an optimally tuned hybrid (PBE-based, with a spin-orbit correction) gives KNa2BiF6 (R3) an excess of the minimum direct energy gap over Eg as predicted by the optimally tuned hybrid of 0.04 eV.
an optimally tuned hybrid (PBE-based, with a spin-orbit correction) gives monoclinic NaYCdO3 (C2/m) an excess of the minimum direct energy gap over Eg as predicted by the optimally tuned hybrid of 0.06 eV.
an optimally tuned hybrid (PBE-based, with a spin-orbit correction) gives monoclinic GeSi2O6 (C2) an excess of the minimum direct energy gap over Eg as predicted by the optimally tuned hybrid of 0.18 eV.
an optimally tuned hybrid (PBE-based, with a spin-orbit correction) predicts that trigonal RbSc(SO4)2 (P-3) has an excess of the minimum direct energy gap over Eg as predicted by the optimally tuned hybrid of 0.07 eV.
an optimally tuned hybrid (PBE-based, with a spin-orbit correction) gives cubic barium zinc tungstate (Fm-3m) an excess of the minimum direct energy gap over Eg as predicted by the optimally tuned hybrid of 0.11 eV.
an optimally tuned hybrid (PBE-based) predicts that monoclinic calcium pentafluoroaluminate (P21/c) has an excess of the minimum direct energy gap over Eg as predicted by the optimally tuned hybrid of 0.00 eV, a tuned short-range Hartree–Fock exchange fraction of 48.9 % and a WF spread Ω for the orbital used to tune the hybrid of 0.55 Å².
an optimally tuned hybrid (PBE-based, with a spin-orbit correction) gives tetragonal Cu2MoSe4 (I-42m) an excess of the minimum direct energy gap over Eg as predicted by the optimally tuned hybrid of 0.26 eV.
an optimally tuned hybrid (PBE-based, with a spin-orbit correction) predicts that BaAl2S4 (Ama2) has an excess of the minimum direct energy gap over Eg as predicted by the optimally tuned hybrid of 0.03 eV.
an optimally tuned hybrid (PBE-based, with a spin-orbit correction) gives tetragonal RbInS2 (I4/mcm) an excess of the minimum direct energy gap over Eg as predicted by the optimally tuned hybrid of 0.00 eV.
an optimally tuned hybrid (PBE-based, with a spin-orbit correction) gives Ba2CaPoO6 (C2/m) an excess of the minimum direct energy gap over Eg as predicted by the optimally tuned hybrid of 0.06 eV.
an optimally tuned hybrid (PBE-based, with a spin-orbit correction) gives Li3Cu3V2O8 (Pm) an excess of the minimum direct energy gap over Eg as predicted by the optimally tuned hybrid of 0.00 eV.
an optimally tuned hybrid (PBE-based, with a spin-orbit correction) gives trigonal K4Hf5O12 (P-3m1) an excess of the minimum direct energy gap over Eg as predicted by the optimally tuned hybrid of 0.00 eV.
an optimally tuned hybrid (PBE-based, with a spin-orbit correction) predicts that monoclinic Na2Li3AuS3 (C2/m) has an excess of the minimum direct energy gap over Eg as predicted by the optimally tuned hybrid of 0.30 eV.
an optimally tuned hybrid (PBE-based, with a spin-orbit correction) predicts that NbBO4 (I41/amd) has an excess of the minimum direct energy gap over Eg as predicted by the optimally tuned hybrid of 0.03 eV.
an optimally tuned hybrid (PBE-based, with a spin-orbit correction) gives tetragonal cesium fluoborate (I41/amd) an excess of the minimum direct energy gap over Eg as predicted by the optimally tuned hybrid of 0.00 eV.
an optimally tuned hybrid (PBE-based) gives monoclinic Na2(ClO4)2·H2O (C2/c) an excess of the minimum direct energy gap over Eg as predicted by the optimally tuned hybrid of 0.34 eV, a tuned short-range Hartree–Fock exchange fraction of 47.5 % and a WF spread Ω for the orbital used to tune the hybrid of 2.67 Å².
an optimally tuned hybrid (PBE-based, with a spin-orbit correction) predicts that monoclinic ScHfTi2N5 (Cm) has an excess of the minimum direct energy gap over Eg as predicted by the optimally tuned hybrid of 0.29 eV.
an optimally tuned hybrid (PBE-based, with a spin-orbit correction) gives trigonal strontium diiodide (P-3m1) an excess of the minimum direct energy gap over Eg as predicted by the optimally tuned hybrid of 0.38 eV.
an optimally tuned hybrid (PBE-based, with a spin-orbit correction) predicts that orthorhombic CsYHgO3 (Cmcm) has an excess of the minimum direct energy gap over Eg as predicted by the optimally tuned hybrid of 0.19 eV.
an optimally tuned hybrid (PBE-based) predicts that calcite-type AlBO3 (R-3c) has an excess of the minimum direct energy gap over Eg as predicted by the optimally tuned hybrid of 0.12 eV, a tuned short-range Hartree–Fock exchange fraction of 35.2 % and a WF spread Ω for the orbital used to tune the hybrid of 0.80 Å².
an optimally tuned hybrid (PBE-based, with a spin-orbit correction) predicts that orthorhombic RbAg2BS3 (Pmmn) has an excess of the minimum direct energy gap over Eg as predicted by the optimally tuned hybrid of 0.00 eV.
an optimally tuned hybrid (PBE-based, with a spin-orbit correction) predicts that triclinic Li2SrMgF6 (P1) has an excess of the minimum direct energy gap over Eg as predicted by the optimally tuned hybrid of 0.00 eV.
an optimally tuned hybrid (PBE-based, with a spin-orbit correction) gives CsAg3TiS4 (P-43m) an excess of the minimum direct energy gap over Eg as predicted by the optimally tuned hybrid of 0.81 eV.
an optimally tuned hybrid (PBE-based, with a spin-orbit correction) predicts that KCu3S2 (C2/m) has an excess of the minimum direct energy gap over Eg as predicted by the optimally tuned hybrid of 0.08 eV.